{"compound": "SnZn2SiO6", "space_group": "R3", "method": "optB88-vdW", "volume [Å³ per atom]": 10.3}
{"compound": "GaSc3Cu4O8", "space_group": "P-3m1", "method": "MACE-MPA-0 (machine-learned potential)", "volume [Å³ per atom]": 12.8}